Simulation summary

r2SCAN meta-GGA gives Nb3Au [Pm-3n] (-1.5% biaxial strain in the (111) plane) (remark: without LO-TO splitting) a highest phonon wavenumber at q = 0 (without LO–TO splitting) of 230 cm-1. DFT (PBEsol) gives Pb<sub>3</sub>S<sub>2</sub>Te [#164] a frequency of the lowest Γ-point optical mode (negative values denote imaginary frequencies) of 41.40 cm-1, a mean κ<sub>lat</sub> (T = 300 K) of 1.072 W m⁻¹ K⁻¹, an in-plane (⊥ c) lattice thermal conductivity at 300 K of 1.072 W m⁻¹ K⁻¹, a c-axis lattice thermal conductivity at 300 K of 1.070 W m⁻¹ K⁻¹ and an isotopically pure lattice thermal conductivity κ<sub>pure</sub> at 300 K, averaged over x, y and z of 1.072 W m⁻¹ K⁻¹. MACE-MPA-0 (machine-learned potential) gives Ba3TiZr2O9 [P-3m1] (remark: without LO-TO splitting) a highest phonon wavenumber at q = 0 (without LO–TO splitting) of 749 cm-1. SCAN0 predicts that InScY<sub>2</sub>N<sub>4</sub> [#99] (-2% biaxial strain in the (001) plane) has a theoretical lowest direct band-gap energy E<sub>dir</sub> of 2.448 eV. HSE06 hybrid DFT gives In<sub>2</sub>Ba<sub>2</sub>O<sub>5</sub> [#123] (remark: without LO-TO splitting) a highest phonon wavenumber at q = 0 (without LO–TO splitting) of 716 cm-1. TM predicts that PbGaHf<sub>4</sub> [#97] has a formation energy from the elements of -0.3 eV/atom. PET-OMAD-S (machine-learned potential) predicts that BiVO<sub>5</sub> [#15] (on the lattice of VSbO5) (remark: without LO-TO splitting) has a highest phonon wavenumber at q = 0 (without LO–TO splitting) of 886 cm-1. r2SCAN+rVV10 gives ZnMgTi<sub>2</sub>Lu<sub>4</sub>N<sub>2</sub> [#139] a volume per atom of 18 A^3/atom. r2SCAN meta-GGA gives SrMgAsO4F [C2/c] a CBM effective mass of 0.47 m0. HSE06 hybrid DFT gives Hf4CuGaC2 [P-6m2] a D(E) averaged from about 0.2 eV below to about 0.2 eV above E<sub>F</sub> of 0.391 states/eV per atom. HSE06 hybrid DFT predicts that Pb<sub>4</sub>CaSe<sub>4</sub>S [#87] has a theoretical VBM–CBM gap of 1.5 eV. HSE06 hybrid DFT predicts that MgZn3Se3Te [R3m] has a theoretical lowest direct band-gap energy E<sub>dir</sub> of 1.630 eV and a m<sub>h</sub>* (harmonic average over directions) of 0.315 m0.